Computed values

HSE06 hybrid DFT gives BaGa4 (space group No. 139) a heat of formation of -0.49 eV/atom.

DFT-LDA gives Sr2PtO4 (space group No. 65) (remark: doubtful: it includes the strain energy of another functional's geometry) a heat of formation of -2.19 eV/atom.

r²SCAN+rVV10 predicts that WAu5 (space group No. 65) has a heat of formation of 0.40 eV/atom.

HSE06 hybrid DFT predicts that HfMo3Ga2C2 (space group No. 156) (remark: doubtful: it includes the strain energy of another functional's geometry) has a heat of formation of -0.33 eV/atom.

HSE06 hybrid DFT predicts that HfMnCuRh (space group No. 216) has a heat of formation of -0.48 eV/atom.

DFT (PBEsol) predicts that Cd4MgSe2Te3 (space group No. 160) has a heat of formation of -0.54 eV/atom.

RPA@PBEsol gives Co2NiAl2 (space group No. 160) (remark: doubtful: it includes the strain energy of another functional's geometry) a heat of formation of -0.29 eV/atom.

optB86b-vdW predicts that Ge2BiSbSe5 (space group R3m) (remark: doubtful: it includes the strain energy of another functional's geometry) has a heat of formation of -0.27 eV/atom.